DFT results

Formula & Space group & Case & Method & Result \\
\hline
tetragonal lanthanum palladium gallium germanide (LaPd2GaGe) & P4/nmm & - & HISS & density of states within about 0.4 eV of the Fermi energy 0.521 states/eV per atom \\
monoclinic intermetallic Y6RhZn5 & C2/m & - & r2SCAN & unit-cell edge length a 5.000 Å; b lattice parameter 14.99 Å; c-axis length 7.069 Å \\
orthorhombic Al6SO2Se6 & Imm2 & - & HSE06 & calculated band gap 4.02 eV \\
tetragonal Sr3Sc2O5Te & P4/mmm & phosphorus atom occupying an oxygen lattice site (4-fold site), dopant: P, 5% & r2SCAN & c-axis length 11.41 Å; average distance from the dopant site to its 2 nearest neighbors 2.439 Å; atomic volume change ΔΩ/Ω0 4.016 % \\